Calculated properties

A Zn atom (bonded to 4 O; 3.88 Å from the defect) at an O vacancy holding two H (charge 0; as two H on metals; the missing O was bonded to 1 In, 1 Ga and 1 Zn; nearest metals Zn at 1.9 Å, Ga at 1.9 Å, In at 2.3 Å, Zn at 3.4 Å and Zn at 3.5 Å) in amorphous InGaZnO_x (In/Ga/Zn molar ratio 5/1/6) was studied in LAK on r²SCAN geometries (remark: such values missed their lab check; a learned potential made the glass), where its QCC C_Q for Zn-67 equals 35.3 MHz.

LaRuGe in No. 129 (r2SCAN-optimized geometry) was studied in HSE06 + Boltzmann transport with a constant relaxation time (remark: the same calculation in r2SCAN missed its lab check on Hall coefficients for a constant mean free path; a component's sign depends on the scattering that is assumed), where its ordinary Hall effect (OHE) coefficient in a weak a-axis magnetic field at 295 K (negative for electrons) equals -0.147 ×10⁻¹⁰ m³/C, its low-field ordinary R_H (295 K, H ∥ c) equals 3.55 ×10⁻¹⁰ m³/C and its ordinary R_H at 295 K (low-field limit, directional average, negative if electron-like) equals 1.08 ×10⁻¹⁰ m³/C.

Ta (tantalum) in No. 229 (shear plane (110), shear direction [001], remaining stresses zero) was studied in r²SCAN (remark: past the first instability in r2SCAN), where its energy increase ΔE relative to the unsheared crystal at 17.5% shear strain equals 107.2 meV per atom, its energy increase ΔE relative to the unsheared crystal at 21% shear strain equals 153.4 meV per atom, its energy increase ΔE relative to the unsheared crystal at 24.5% shear strain equals 208.2 meV per atom, its energy increase ΔE relative to the unsheared crystal at 28% shear strain equals 272.2 meV per atom, its energy increase ΔE relative to the unsheared crystal at 31.5% shear strain equals 344.3 meV per atom and its energy increase ΔE relative to the unsheared crystal at 35% shear strain equals 410.5 meV per atom.

Within r²SCAN+rVV10, one CO molecule in hydrogenated amorphous carbon (a-C:H) with 36% H (modelled as C96H54) (at one cell's bottleneck, in a ring of 21 C atoms, centred 1.32 Å from the nearest atom of the undisturbed glass, closest contact O to H 2.03 Å, at the transition state) (remark: the glass is a bond-switching model; for the intact gas, which may also react with the glass) is found to have a net Bader charge on the molecule of -0.09 e, a molecular bond length d of 1.144 Å, a max. glass-atom displacement of 0.87 Å and a strain energy of the glass network of 0.62 eV.

Within r²SCAN+rVV10, PH₃(ads) on surface-fluorinated α-phase Al₂O₃(0001) with 15.3 bridging F per 100 Å² (0.73 intact molecules per nm²) is found to have an E_def(surface) of 0.00 eV, a deformation energy of the adsorbate of 0.00 eV, an interaction energy of adsorbate and substrate frozen in their adsorbed geometries of -0.15 eV, a nonlocal dispersion contribution to the adsorption energy of -0.11 eV, a ΔZPVE upon adsorption of 0.03 eV and a maximum harmonic frequency of the adsorbate of 2402 cm-1.

wurtzite AlN alloyed with Sc at 20.8% of the cation sites (σ = 0, Al₃₈Sc₁₀N₄₈ SQS (one configuration), lowest path found for P reversal of 48 f.u., no constraint on the path) was studied in HSE06 on r²SCAN+rVV10 geometries, where its theoretical electronic band gap (at the transition state) equals 4.5 eV.

Within r²SCAN, a Si dangling bond (backed by two Si and one O) near the interface of SiO2 on Si(001) (model 3) (0.7 Å into the Si from interface 2, total charge +1, reaction: Si-H + H on an anion → bare Si + H2) (remark: one path at one site in one model; the H2 is bound to the site; the same calculation in HSE06 missed its lab check) is found to have an energy barrier from the initial state to the transition state of 0.15 eV, a reverse energy barrier of 0.06 eV and an E_FS − E_IS of 0.09 eV.

Within r²SCAN on r²SCAN+rVV10 geometries, a C atom (bonded to O and Mo, and to Ni of the surface) of intact adsorbed Mo(CO)6 on clean NiSi(010) (Pnma setting, b the shortest axis) (areal coverage of 0.89 per square nanometer) (remark: the thin slab distorts; the surface is metastable, as it has a lower form; at best metastable, as a reacted form is lower; a bond of the surface opens) is found to have a ground-state Bader charge of C of 0.43 e, a Q_Bader of C (final state, incl. core-hole charge) of -0.24 e and a Bader electron gain ΔN of the adsorbate in response to core ionization (overestimates the transferred charge) of 1.11.